DFT (PBEsol) predicts that Rh4WMg3 (No. 139) has a mean density of states in a window of roughly ±0.4 eV centred on E_F of 0.433 states/eV per atom. DFT (PBEsol) gives Y replacing Sr in In3Pd4CaSr2 (No. 21) (substituted fraction x = 1/6) a mean density of states in a window of roughly ±0.4 eV centred on E_F of 0.577 states/eV per atom. HISS predicts that BiSbAs2 (No. 160) has a mean density of states in a window of roughly ±0.4 eV centred on E_F of 0.115 states/eV per atom. DFT-LDA gives Cd replacing Ga (next to 1 Ga, 5 Hf and 3 Zn) in Ga3ZnHf3 (No. 12) (substituted fraction x = 1/18) a mean density of states in a window of roughly ±0.4 eV centred on E_F of 0.522 states/eV per atom.